Computed values

compound, case, theory, remark, smallest bond length between Si of the adsorbate and Mo of the surface [Å], smallest bond length between H of the adsorbate and Mo of the surface [Å], maximum Si-H bond length within the adsorbate [Å], Si–Si bond length in the adsorbate [Å]
SiH3SiH2 on the (110) surface of molybdenum precovered with 5.3 bromine atoms per nm², surface cell area 1.12 nm², rev-vdW-DF2, "the layer rearranges into a higher form than its reference, and a lower one may exist; an adsorbed state may be short-lived", 2.53, 1.87, 1.70, 2.35